Simulation summary

Q: What does ωB97X-D3(BJ) give for the first-order saddle point on the gas-phase ligand-exchange pathway from NbI5 + AlH(CH3)2 to NbHI4 + Al(CH3)2I (singlet channel, step 2 out of 2)?
A: The magnitude of the imaginary wavenumber is 79 1/cm, the internuclear distance R(Nb–Al) of the additional bond between the two reactant fragments is 3.27 angstrom, the Mayer bond order for the additional inter-reactant Nb-Al bond is 0.19, the internuclear distance R(I–Al) of the additional bond between the two reactant fragments is 3.12 angstrom, the Mayer bond order for the additional inter-reactant I-Al bond is 0.19 and the Hirshfeld charge of the first reactant fragment is 0.08 e.